First-principles data

SevenNet-l3i5 (machine-learned potential) predicts that SnAgSiGeTe$_{4}$ [#10] has a mixing enthalpy with respect to P2/m AgSnGe$_{2}$Te$_{4}$ and P2/m AgSnSi$_{2}$Te$_{4}$ of -2.893 meV/atom.